Simulation summary

Compound; Space group; Case; Method; Computed energy gap [eV]
Hf4TiAl3; Fmmm; +1.5% biaxial strain in the (001) plane; DFT-r2SCAN; 0.00
Zn5HgSe3Te3; P3m1; at 0.5 gigapascals; HSE12; 1.54
hexagonal-diamond Ge; -; -; HSE12s; 0.46
W4S2Se5Te; P3m1; -; DFT (LDA); 0.32